Simulation summary

PBEsol gives a (100)-cut slab of FeIr2Rh intermetallic (~8 Å thick ({110} of the parent tetragonal lattice)) a density of states within about 0.2 eV of the Fermi level of 1.226 states/eV per atom, a spin polarisation near the Fermi level of -1.64 % and a largest spin moment on one atom of 2.952 μB.